Calculated properties

Calculations on Rb substituting for K (12-fold site) in K3CrO8 (I-42m) (1 in 6) with r²SCAN+rVV10 yield a substitutional energy of 0.09 eV.

Calculations on IrRh2NiAl4 (10-10) (#166) (6.0 Å film) with HISS yield a calculated energy gap of 0.00 eV.

Calculations on Sb substituting for Si in ZnTiSiO5 (Cc) (1 in 4) with r²SCAN+D3(BJ) yield a total magnetic moment per cell of 1 Bohr magnetons and a largest local magnetic moment (spin contribution) of 0.146 Bohr magnetons.

With r2SCAN, we obtain for V7Fe6 (10-11) (#166) (4.0 Å film) (remark: doubtful) a surface energy σ of 2.68 J/m^2.

With r2SCAN, we obtain for the neutral point defect V_Ca in CaP2N4 (#9) (28-atom cell) (remark: doubtful) a total magnetic moment per cell of 0.446 Bohr magnetons and a largest local magnetic moment (spin contribution) of 0.204 Bohr magnetons.

Calculations on VPd2NiGe2 (#11) with r2SCAN yield a density of states within about 0.4 eV of the Fermi energy of 0.589 states/eV per atom.

Calculations on the (11-20) surface of Hf2AlC MAX phase (P63/mmc) (8.1 Å film) with HSE06 yield a density of states within about 0.2 eV of the Fermi energy of 0.508 states/eV per atom.

Calculations on Na2CuAs (#63) with SOGGA yield a bulk modulus of 34 GPa.

With HSE06, we obtain for the (010) surface of Fr2Zn2Te3 (C2/m) (6.7 Å film) (remark: doubtful: the cell's symmetry or starting geometry may have kept it from a lower structure) a VBM depth below vacuum of 4.43 eV.

With PBEsol, we obtain for the point defect Sn_Ga (next to 1 N) in Ga7AlN5As3 (#156) (1 in 14) a density of states within about 0.4 eV of the Fermi energy of 0.091 states/eV per atom.

Calculations on InGa2AlP4 (#82) with r2SCAN yield a lattice parameter a of 5.578 Å and a lattice constant c of 11.10 Å.

With HSE06, we obtain for SrZn3 (#12) (remark: doubtful: it includes the strain energy of another functional's geometry) a heat of formation of -0.16 eV per atom.